First-principles data

* Ga4Ru3 [#12]: DFT-r2SCAN DOS within ~0.2 eV of EF 0.698 states/eV per atom